According to MACE-MPA-0 (machine-learned potential), a neutral Si-on-Ni antisite defect in Ni2ScSi [P63/mmc, No. 194] (32-site supercell, all Δμ = 0 relative to the elemental phases) has a formation energy E_f of 0.3 eV.
At the HSE06+D3(BJ) level, a neutral H interstitial in ZnTe [P-3m1] (36-atom cell, Zn-rich) (remark: doubtful: it includes the strain energy of another functional's geometry) shows a formation energy E_f of 2.2 eV.
According to rVV10, a neutral Y vacancy in AuSiY [P63/mmc, No. 194] (24-site supercell, all Δμ = 0 relative to the elemental phases) has a formation energy E_f of 3.6 eV.
According to DFT (PBEsol), a neutral Ir vacancy (site 3 of 3) in CuIr3La4 [Pmm2, No. 25] (32-site supercell, all Δμ = 0 relative to the elemental phases) has a formation energy E_f of 1.3 eV.
According to PET-MAD-S 1.6 (machine-learned potential), a neutral Zr-on-Nb antisite (site 2 of 2) in ZrNb2N3 [R32] (48-atom cell, from the pure elements) has a formation energy E_f of -1.3 eV.
At the DFT (PBEsol) level, a neutral Te vacancy in CsO6Te2 [Fd-3m, No. 227] (36-site supercell, all Δμ = 0 relative to the elemental phases) shows a formation energy E_f of 8.3 eV.
At the DFT (PBEsol) level, a neutral O interstitial defect in As2Ni4SbSr [P4/mmm, No. 123] (32-site supercell, all Δμ = 0 relative to the elemental phases) shows a formation energy E_f of -1.5 eV.
At the AM05 level, a neutral Pd vacancy (site 1 of 5) in HfPd14Ag [P4/mmm] (32-atom cell, from the pure elements) (remark: doubtful: it includes the strain energy of another functional's geometry) shows a formation energy E_f of 2.0 eV.
At the HSE06 hybrid DFT level, a neutral Pd-on-Se antisite defect in Pd3Se2 [R32, No. 155] (supercell of 45 atoms, under palladium-rich conditions) (remark: doubtful: it includes the strain energy of another functional's geometry) shows a formation energy E_f of 1.7 eV.
According to LAK, neutral interstitial Y in CaTe3Y2 [P-3m1, No. 164] (24-site supercell, all Δμ = 0 relative to the elemental phases) (remark: doubtful: it includes the strain energy of another functional's geometry) has a formation energy E_f of 5.1 eV.
At the r2SCAN+SOC level, a neutral Al vacancy (site 1 of 2) in Al2IrMo12Ni [Pmm2, No. 25] (32-site supercell, all Δμ = 0 relative to the elemental phases) (remark: doubtful: it includes the strain energy of another functional's geometry) shows a formation energy E_f of 4.0 eV.
According to SevenNet-l3i5 (machine-learned potential), a neutral Sc vacancy in Ga6HfSc [P4/mmm, No. 123] (32-site supercell, all Δμ = 0 relative to the elemental phases) has a formation energy E_f of 2.1 eV.
At the r2SCAN meta-GGA level, a neutral Pt-on-Ge antisite defect in Ge2Pt3SiTi3 [Imm2, No. 44] (36-site supercell, all Δμ = 0 relative to the elemental phases) shows a formation energy E_f of 2.3 eV.
According to OFR2, a neutral Ir vacancy in Al5Ir [I4/mcm, No. 140] (supercell of 48 atoms, under aluminum-rich conditions) (remark: doubtful: it includes the strain energy of another functional's geometry) has a formation energy E_f of 1.4 eV.
According to r2SCAN meta-GGA, a neutral In vacancy (site 7 of 7) in As2GaIn7P6 [Pm, No. 6] (32-site supercell, all Δμ = 0 relative to the elemental phases) has a formation energy E_f of 4.1 eV.
At the PET-OMat-S (machine-learned potential) level, a neutral Sn vacancy in C2Ge2Si3Sn [C2, No. 5] (32-site supercell, all Δμ = 0 relative to the elemental phases) shows a formation energy E_f of 1.7 eV.
According to MACE-MPA-0 (machine-learned potential), a neutral O vacancy (site 2 of 3) in IrO5SrZn [C2/c, No. 15] (32-site supercell, all Δμ = 0 relative to the elemental phases) has a formation energy E_f of 2.4 eV.
According to r2SCAN+SOC, neutral interstitial Te in Be5S8Te2Zn5 [Cm, No. 8] (40-site supercell, all Δμ = 0 relative to the elemental phases) (remark: doubtful: it includes the strain energy of another functional's geometry) has a formation energy E_f of 4.4 eV.
At the WC level, neutral interstitial Ti in GeO8Ti2Zr [Cm, No. 8] (36-site supercell, all Δμ = 0 relative to the elemental phases) (remark: doubtful: it includes the strain energy of another functional's geometry) shows a formation energy E_f of 0.3 eV.
According to PBEsol+D3(BJ), a neutral Te vacancy (site 3 of 5) in Bi3SSbTe5 [Cm, No. 8] (30-site supercell, all Δμ = 0 relative to the elemental phases) (remark: doubtful: it includes the strain energy of another functional's geometry) has a formation energy E_f of 2.1 eV.
According to SevenNet-0 (machine-learned potential), a neutral Fe vacancy (site 2 of 5) in B4Fe7Ni [Amm2, No. 38] (36-site supercell, all Δμ = 0 relative to the elemental phases) has a formation energy E_f of 2.1 eV.
At the r2SCAN+D3(BJ)-ATM level, a neutral Zn-on-Ti antisite in ZnTiN2 [I-42d] (40-atom cell, from the pure elements) shows a formation energy E_f of 7.0 eV.
According to SCAN+rVV10, a neutral Pt vacancy in PdPtTi [Pnma, No. 62] (24-site supercell, all Δμ = 0 relative to the elemental phases) (remark: doubtful: it includes the strain energy of another functional's geometry) has a formation energy E_f of 3.1 eV.
According to HSE06 hybrid DFT, a neutral Al-on-Y antisite defect (4-fold site) in Al2Y3 [P4/mbm, No. 127] (supercell of 30 atoms, under aluminum-rich conditions) (remark: doubtful: it includes the strain energy of another functional's geometry) has a formation energy E_f of -0.9 eV.
At the DFT-LDA level, a neutral Sc vacancy (12-fold site) in Cl8NSc5 [C2/m, No. 12] (28-site supercell, all Δμ = 0 relative to the elemental phases) (remark: doubtful: it includes the strain energy of another functional's geometry) shows a formation energy E_f of 2.9 eV.
At the PET-OMat-S (machine-learned potential) level, a neutral Y vacancy (next to 12 Ni and 4 Y) in MgNi8Y3 [Cm, No. 8] (36-site supercell, all Δμ = 0 relative to the elemental phases) shows a formation energy E_f of 1.3 eV.
At the TM level, neutral interstitial Sr in N3RhSr3 [P63/m, No. 176] (28-site supercell, all Δμ = 0 relative to the elemental phases) (remark: doubtful: it includes the strain energy of another functional's geometry) shows a formation energy E_f of 1.4 eV.
At the MS-PBEl level, a neutral N interstitial in Sc4InC2S [P-6m2] (32-atom cell, from the pure elements) (remark: doubtful: it includes the strain energy of another functional's geometry) shows a formation energy E_f of 0.1 eV.
At the PET-MAD-S 1.6 (machine-learned potential) level, a neutral Si interstitial in Ge3Si [I-42d] (64-atom cell, Ge-rich) shows a formation energy E_f of 4.0 eV.
According to r2SCAN meta-GGA, a neutral Pd vacancy in Ti4PdS8 [F-43m] (52-atom cell, from the pure elements) has a formation energy E_f of 0.1 eV.
According to DFT (PBEsol), a neutral Si vacancy (next to 4 Hf, 4 Si and 1 Ti) in HfTiNbSi6 [Cm] (36-atom cell, from the pure elements) has a formation energy E_f of 2.0 eV.
At the N12 level, a neutral Zn-on-Mg antisite in Mg2HgZn2Te5 [Imm2] (30-atom cell, from the pure elements) (remark: doubtful: it includes the strain energy of another functional's geometry) shows a formation energy E_f of 0.6 eV.